Q: What does anisotropic Eliashberg theory in r2SCAN give for MgZr3Tc8 (space group P3m1) (spin-orbit: if heavy)?
A: The superconducting temperature by anisotropic Eliashberg theory in r2SCAN, with any correction for spin-orbit coupling is 13.0 K.

Q: What does anisotropic Eliashberg theory in r2SCAN give for LiSc2O3 (space group P-3m1) (spin-orbit: if heavy)?
A: The superconducting temperature by anisotropic Eliashberg theory in r2SCAN, with any correction for spin-orbit coupling is 18.9 K.

Q: What does anisotropic Eliashberg theory in r2SCAN give for BaCuGe (space group P63/mmc) (spin-orbit: if heavy)?
A: The superconducting temperature by anisotropic Eliashberg theory in r2SCAN, with any correction for spin-orbit coupling is 0.8 K.

Task: estimate the anisotropic Eliashberg theory in r2SCAN result for Zr3GeN2 (space group P63/mmc).
Answer: superconducting temperature by anisotropic Eliashberg theory in r2SCAN, with any correction for spin-orbit coupling 3.0 K

Task: estimate the anisotropic Eliashberg theory in r2SCAN result for CoCu5AgBe3 (space group P4mm) (spin-orbit: if heavy).
Answer: superconducting temperature by anisotropic Eliashberg theory in r2SCAN, with any correction for spin-orbit coupling 0.0 K

Q: What does anisotropic Eliashberg theory in r2SCAN give for Mo2AlSi3 (space group P3112) (spin-orbit: if heavy)?
A: The superconducting temperature by anisotropic Eliashberg theory in r2SCAN, with any correction for spin-orbit coupling is 0.0 K.

Task: estimate the anisotropic Eliashberg theory in r2SCAN result for V5SiC2 (space group I4/mcm).
Answer: superconducting temperature by anisotropic Eliashberg theory in r2SCAN, with any correction for spin-orbit coupling 0.0 K

Task: estimate the anisotropic Eliashberg theory in r2SCAN result for NiBe2 (space group Fd-3m) (spin-orbit: if heavy).
Answer: superconducting temperature by anisotropic Eliashberg theory in r2SCAN, with any correction for spin-orbit coupling 0.8 K